DFT results

| Formula | Symmetry | System | Theory | Remark | Result |
|---|---|---|---|---|---|
| InBiO4 | Cmcm, No. 63 | - | HSE | - | calculated Eg (direct) 1.663 eV |
| PbSnMgTe3 | Imm2, No. 44 | biaxial ε∥ = +1%, (100) plane | QSGW | - | calculated VBM–CBM gap 0.46 eV |
| Sr2ScAuO6 | Fm-3m, No. 225 | external pressure of 9 GPa | GGA-PBEsol | - | calculated Eg (direct) 1.817 eV |
| LaNi2N4 | I41/a, No. 88 | - | GGA-PBEsol | - | DOS within ~0.4 eV of EF 0.953 states/eV per atom; polycrystalline shear modulus in the Voigt-Reuss-Hill approximation 22.34 GPa; aggregate Young's modulus Y (VRH) 63.74 GPa; elastic stiffness coefficient c11 167.4 GPa; elastic stiffness coefficient c12 92.65 GPa; elastic stiffness coefficient c13 145.3 GPa |
| NaMgSb | P4/nmm, No. 129 | uniaxial strain ε = -1% along [110] | GGA-PBEsol | - | mean lateral strain ε_lat 0.319 % |
| Mn3Ni2IrSi6 | C2/m, No. 12 | - | SevenNet-0 (machine-learned potential) | - | frequency of the lowest Γ-point optical mode (negative values denote imaginary frequencies) 50.05 cm⁻¹ |
| Ti4Ag3Au5 | Imm2, No. 44 | - | vdW-DF3-opt2 | - | calculated VBM–CBM gap 0.00 eV |
| RuCo2NiSi2 | P3m1, No. 156 | - | r²SCAN | doubtful | elastic stiffness coefficient c44 60.74 GPa; orbital contribution to the magnetic moment of the most magnetic element 0.023 μB; Poisson's ratio (Voigt–Reuss–Hill average) 0.379; vL (polycrystal) 6.185 km s⁻¹; transverse elastic wave velocity in the polycrystal 2.729 km s⁻¹; θD from the mean sound velocity 410.4 K |